compound, symmetry, case, method, density of states within about 0.4 eV of the Fermi level [states/eV per atom]
GaMo₂C MAX phase, "P6₃/mmc, no. 194", "neutral Ga-site vacancy, 32-atom cell", r²SCAN, 0.536
YCl (yttrium monochloride), -, free-standing 2D crystal, LDA, 1.081